Calculated properties

According to r2SCAN+U, RbKMnFe4O9 in Cmcm has a theoretical band gap of 1.56 eV.
At the PET-OMat, by classical dynamics at 300 K level, CeYSc2O6 in Pmn21 (temperature: 2400) shows a linear thermal expansion at 300 K in dynamics under a universal potential of 11.5 10⁻⁶/K.
At the r2SCANh level, M'-lutetium tantalate in P2/c shows a theoretical least direct gap of 5.91 eV, a density of 9.81 g/cm³ and an energy above competing phases of -65 meV/atom. Measurements on LuTaO4 (phase not stated) find a density of 9.75 g/cm³.
According to PBEsol, Sc4BCl5 in C2/m has a net moment of 0.00 μB/atom.
At the r2SCAN+U+V level, FeCl2 in C2/m (element: Fe) shows a mean U by linear response in r2SCAN of 4.84 eV and a mean V to the ligands by linear response in r2SCAN of 0.01 eV.
According to r2SCAN, KSiBO4 in P63 has a density of 2.89 g/cm³ and a cohesive energy of 6.01 eV/atom.
At the r2SCAN level, CaNiSi in Pnma shows a density of 4.15 g/cm³.
At the r2SCAN level, Lu2BeB2C2 in Cmmm shows a net moment of 0.00 μB/atom.
According to r2SCAN, Nb2Mo2N3 in R-3m (treated as non-magnetic) has a bulk modulus of 326 GPa.
According to PBE, NpRh2As2 in P4/nmm has a largest atomic moment of 3.68 μB, a magnetisation of 0.00 T, a size of the spin polarisation at Fermi level of 0.0 % and a lead of parallel spins over the best other order of -43 meV per magnetic atom.
At the r2SCAN level, NaCu4TeSe3 in P-6m2 shows a net moment of 0.00 μB/atom.
At the r2SCAN level, NaCaSb in F-43m shows an electronic permittivity by r2SCAN of 6.04.